First-principles data

crystal & space group & case & functional & result & experimental value \\
\hline
Cd$_3$Pb$_3$S$_5$Se & P3m1 & - & r2SCAN & ΔH$_f$ -0.6 eV per atom & - \\
reidite (ZrSiO4) & I41/a & -2% biaxial strain in the (100) plane & PBE0@PBE & calculated band gap 7.2 eV & unstrained ZrSiO4 (body-centred tetragonal, I41/amd): band gap 6.5 eV (approximate experimental value) \\